Formula	Space group	Case	Functional	Formation energy [eV per atom]
Fr₂SbH	Cmcm, no. 63	-	r2SCAN+rVV10	-0.43
Fe₄Al₂O₉	P3̄c1, no. 165	-	r²SCAN	-2.19
ScAlSiO₅	Pnma, no. 62	-	r²SCAN	-3.34
Rb₂BiCu₃F₁₁	Cm, no. 8	-	r2SCAN+U	-2.31
BaTeO₂(SO₄)	P2₁, no. 4	-	r²SCAN	-1.92
AlRhZrO₅	P2₁/c, no. 14	-	r²SCAN	-2.66
In₂SiS₅	C2, no. 5	without spin polarization	r2SCAN+rVV10	-0.70
ScWCu2C	P4/nmm	-	r²SCAN	-0.19